formula & case & theory & remark & result \\
\hline
reaction Ti(N(CH3)2)4* → Ti(CH3NCH2)(N(CH3)2)3* + H* on Si-terminated C54-TiSi2(111) precovered with 3.9 N(CH3)2 per nm² & 1.82 nm² cell & rev-vdW-DF2 & this method missed its lab check on clean surfaces' barriers; the search may have missed a lower arrangement of the layer & barrier height from the adsorbed reactant to the transition state 1.60 eV; apparent activation barrier, referenced to the gas-phase reactant 1.00 eV \\
CH$_{3}$* dissociation to CH$_{2}$* and H* on the Rh(211) surface at a precoverage of 7.5 CH$_{3}$ nm⁻² & 1.07 nm² cell & rev-vdW-DF2 & this method missed its lab check on clean surfaces' barriers; the layer rearranges into a higher form than its reference, and a lower one may exist & barrier height from the adsorbed reactant to the transition state 0.36 eV; ΔΔE_TS (covered − clean, each vs. gas phase) 1.07 eV \\
reaction Co(iPr-dad)2* → Co(CH3CH(CH3)NCHCNCH(CH3)CH3)(iPr-dad)* + H* on Co/Si-terminated CoSi2(110) & iPr-dad: 1,4-diisopropyl-1,4-diazabutadiene & RPBE//rev-vdW-DF2 & the reactant is unbound in this method, so this means little & barrier height from the adsorbed reactant to the transition state 1.15 eV \\
reaction Ru(CH2CHCHCH2)(PhEt)* → Ru(cyclo[C(CHCH3)CHCHCHCHCH])(CH2CHCHCH2)* + H* on Ru(0001) precovered with 7.5 CO per nm² & 1.59 nm² cell, PhEt: ethylbenzene & rev-vdW-DF2 & this method missed its lab check on clean surfaces' barriers; an adsorbate's ring lies on the surface, and has nearly left its metal; an adsorbed state may be short-lived & barrier height from the adsorbed reactant to the transition state 0.66 eV \\